DFT results

## amorphous In-Ga-Zn oxide (In:Ga:Zn = 1:1:2), O atom (bonded to 2 In and 2 Zn; 3.64 Å from the defect) at interstitial H (charge -1; as a hydroxyl; nearest metals Zn at 2.4 Å, In at 2.6 Å, In at 2.7 Å, Ga at 2.9 Å and Zn at 2.9 Å)
r²SCAN results
remark: such values missed their lab check; a learned potential made the glass; it may ionize in a larger cell; metals trap two of the electrons, and in HSE06 such forms are almost never as stable as charge +1; includes a lasting rearrangement of the glass; the sign means little, as η is near 1
quadrupole coupling C_Q of ¹⁷O: 1.48 MHz
field-gradient asymmetry η: 0.98

## a-GaZnO (Ga:Zn = 5:1), O atom (bonded to 3 Ga; 3.86 Å from the defect) (the higher in coupling of 2 such) at an O vacancy (charge 0; the missing O was bonded to 3 Ga; nearest metals Ga at 1.5 Å, Ga at 1.7 Å, Ga at 2.9 Å, Ga at 3.0 Å and Zn at 3.5 Å)
HSE06 on r2SCAN geometries results
remark: such values missed their lab check; a learned potential made the glass
quadrupole coupling C_Q of ¹⁷O: 5.51 MHz

## amorphous In-Ga-Zn oxide (In:Ga:Zn = 4:1:1), O atom (bonded to 4 In at 2.17 to 2.34 Å), defect-free, quenched sample 6
LAK on r2SCAN geometries results
remark: such values missed their lab check; a learned potential made the glass
quadrupole coupling C_Q of ¹⁷O: -2.52 MHz

## amorphous In-Ga-Zn oxide (In:Ga:Zn = 5:1:6), O atom (bonded to 1 In and 3 Zn; 3.32 Å from the defect) at an O vacancy (charge 0; the missing O was bonded to 4 Zn; nearest metals Zn at 1.6 Å, Zn at 1.6 Å, Zn at 1.7 Å, Zn at 2.1 Å and Ga at 3.5 Å)
r²SCAN results
remark: such values missed their lab check; a learned potential made the glass
quadrupole coupling C_Q of ¹⁷O: 2.27 MHz
field-gradient asymmetry η: 0.23

## a-InGaO (In:Ga = 2:1), O atom (bonded to 4 In; 2.44 Å from the defect) at an O vacancy (charge +2; the missing O was bonded to 3 In and 1 Ga; nearest metals Ga at 1.8 Å, In at 2.1 Å, In at 2.1 Å, In at 2.6 Å and Ga at 3.8 Å)
HSE06 on r2SCAN geometries results
remark: such values missed their lab check; a learned potential made the glass; includes a lasting rearrangement of the glass
quadrupole coupling C_Q of ¹⁷O: -1.81 MHz

## amorphous indium gallium zinc oxide with an atomic ratio of In:Ga:Zn = 10:1:1, O atom (bonded to 2 In and 1 Ga; to 3 In and 1 Ga without the defect; 3.09 Å from the defect) at interstitial H (charge -1; as a hydroxyl; nearest metals Ga at 2.7 Å, Zn at 2.7 Å, In at 2.8 Å, In at 3.0 Å and In at 3.2 Å)
LAK on r2SCAN geometries results
remark: such values missed their lab check; a learned potential made the glass; it may ionize in a larger cell; metals trap two of the electrons, and in HSE06 such forms are almost never as stable as charge +1; includes a lasting rearrangement of the glass
quadrupole coupling C_Q of ¹⁷O: 5.05 MHz

## a-InZnO (In:Zn = 1:2), O atom (bonded to 2 In and 2 Zn; 3.31 Å from the defect) at an O vacancy (charge 0; the missing O was bonded to 2 In and 1 Zn; nearest metals In at 1.6 Å, Zn at 1.6 Å, In at 2.1 Å, Zn at 2.9 Å and Zn at 3.2 Å)
LAK on r2SCAN geometries results
remark: such values missed their lab check; a learned potential made the glass; the sign means little, as η is near 1
quadrupole coupling C_Q of ¹⁷O: 2.38 MHz

## InGaZnO$_4$ (amorphous), O atom (bonded to 2 In, 1 Ga and 1 Zn; 2.77 Å from the defect) at an O vacancy with one H 2.2 Å away (charge -1; as H on metal; the missing O was bonded to 1 In, 1 Ga and 1 Zn; the metals nearest to the vacant site are In at 1.6 Å, Ga at 1.7 Å, Zn at 2.5 Å, Zn at 2.7 Å and Ga at 3.7 Å)
r²SCAN results
remark: such values missed their lab check; a learned potential made the glass; metals trap two of the electrons, and in HSE06 such forms are almost never as stable as charge +1
quadrupole coupling C_Q of ¹⁷O: -3.08 MHz
field-gradient asymmetry η: 0.26

## a-InGaO (In:Ga = 1:1), O atom (bonded to 2 In and 2 Ga at 1.88 to 2.43 Å), defect-free, quenched sample 6
r2SCAN with semicore states results
remark: such values missed their lab check; a learned potential made the glass
quadrupole coupling C_Q of ¹⁷O: -3.86 MHz

## a-InZnO (In:Zn = 2:1), O atom (bonded to 2 In and 2 Zn; 2.53 Å from the defect) at an O vacancy holding one H (charge +1; as H on metal; the missing O was bonded to 4 In and 1 Zn; nearest metals Zn at 2.1 Å, In at 2.3 Å, In at 2.3 Å, In at 2.5 Å and In at 2.7 Å)
LAK on r2SCAN geometries results
remark: such values missed their lab check; a learned potential made the glass; the sign means little, as η is near 1
quadrupole coupling C_Q of ¹⁷O: -3.14 MHz

## a-GaZnO (Ga:Zn = 1:5), O atom (bonded to 1 Ga and 2 Zn; 3.75 Å from the defect) at interstitial H (charge +1; as a hydroxyl; nearest metals Zn at 2.4 Å, Zn at 2.5 Å, Zn at 2.5 Å, Zn at 2.6 Å and Zn at 2.6 Å)
r²SCAN results
remark: such values missed their lab check; a learned potential made the glass
quadrupole coupling C_Q of ¹⁷O: 4.39 MHz
field-gradient asymmetry η: 0.45

## amorphous indium gallium zinc oxide with an atomic ratio of In:Ga:Zn = 5:1:3, O atom (bonded to 2 In and 2 Zn; 3.35 Å from the defect) at an O vacancy holding one H (charge -1; as H on metal; the missing O was bonded to 2 In and 2 Zn; nearest metals In at 1.7 Å, In at 2.0 Å, Zn at 2.3 Å, Zn at 2.9 Å and Ga at 3.6 Å)
r²SCAN results
remark: such values missed their lab check; a learned potential made the glass; it may ionize in a larger cell; metals trap two of the electrons, and in HSE06 such forms are almost never as stable as charge +1
quadrupole coupling C_Q of ¹⁷O: -1.00 MHz
field-gradient asymmetry η: 0.24

## a-InZnO (In:Zn = 5:1), O atom (bonded to 3 In at 2.08 to 2.14 Å), defect-free, quenched sample 6
LAK on r2SCAN geometries results
remark: such values missed their lab check; a learned potential made the glass
quadrupole coupling C_Q of ¹⁷O: 5.15 MHz

## amorphous indium gallium zinc oxide with an atomic ratio of In:Ga:Zn = 1:3:2, O atom (bonded to 2 Ga and 1 Zn; 3.00 Å from the defect) at an O vacancy with one H 2.6 Å away (charge -1; as H on metal; the missing O was bonded to 1 Ga and 3 Zn; the metals nearest to the vacant site are Ga at 1.5 Å, Zn at 1.7 Å, Zn at 1.8 Å, Zn at 3.0 Å and Ga at 3.3 Å)
LAK on r2SCAN geometries results
remark: such values missed their lab check; a learned potential made the glass; metals trap two of the electrons, and in HSE06 such forms are almost never as stable as charge +1
quadrupole coupling C_Q of ¹⁷O: 2.72 MHz

## amorphous indium gallium zinc oxide with an atomic ratio of In:Ga:Zn = 2:1:3, O atom (neighbours Ga at 1.88 Å (which has 4 O), In at 2.18 Å (5 O), In at 2.25 Å (4 O), In at 2.34 Å (5 O); 2.6 Å from the defect) at an O vacancy (charge 0; the missing O was bonded to 3 In; nearest metals In at 1.9 Å, In at 2.0 Å, In at 2.6 Å, Ga at 2.7 Å and Ga at 3.2 Å)
r²SCAN results
remark: such values missed their lab check; a learned potential made the glass
quadrupole coupling C_Q of ¹⁷O: 3.12 MHz
field-gradient asymmetry η: 0.55

## amorphous In-Ga-Zn oxide (In:Ga:Zn = 2:3:1), O atom (bonded to 3 Ga at 1.87 to 1.92 Å), defect-free, quenched sample 8
r2SCAN with semicore states results
remark: such values missed their lab check; a learned potential made the glass
quadrupole coupling C_Q of ¹⁷O: 5.56 MHz